{"compound": "YAg5Al7", "space_group": "C2", "system": "Cd substituting for Al (next to 6 Ag, 7 Al and 1 Y), 1 in 14", "method": "r2SCAN+SOC", "remark": "doubtful: it includes the strain energy of another functional's geometry", "substitution energy E_sub [eV]": 0.04}
{"compound": "(100)-oriented monoclinic yttrium silver sulfide YAgS2 surface", "space_group": "#5", "system": "film 16.6 angstroms in thickness", "method": "LDA", "remark": "doubtful: it includes the strain energy of another functional's geometry", "surface energy σ [J m-2]": 0.65}
{"compound": "trigonal Pt-Ni-Cu compound Pt2NiCu9", "space_group": "#164", "method": "EAM (force field)", "volume per atom [Å3/atom]": 11.6}
{"compound": "(11-20)-oriented trigonal HgAsP surface", "space_group": "#156", "system": "film 5.2 angstroms in thickness", "method": "HSE06", "remark": "doubtful: this k-mesh is coarse for a metal", "ionization potential (IP) [eV]": 4.89}
{"compound": "GeSi2", "space_group": "P2/m", "system": "neutral Ge vacancy (site 2 of 2), 48-atom cell, Ge-rich", "method": "SevenNet-0 (machine-learned potential)", "defect formation enthalpy ΔH_f [eV]": 2.12}
{"compound": "(100)-oriented tetragonal Pt-Ni compound Pt2Ni surface", "space_group": "#139", "system": "film 4.1 angstroms in thickness", "method": "PBEsol+DMFT", "calculated E_g [eV]": 0.00}
{"compound": "monoclinic hafnium titanium nitride Hf5TiN6", "space_group": "#10", "system": "neutral hafnium vacancy (site 2 of 3), 24-atom supercell", "method": "PBEsol", "density of electronic states g(E) within roughly 0.4 eV on either side of the Fermi level [states/eV per atom]": 0.289}
{"compound": "tetragonal Mg-Hf-Cd compound MgHfCd2", "space_group": "#123", "method": "PET-OMat-S (machine-learned potential)", "volume per atom [Å3/atom]": 21.2}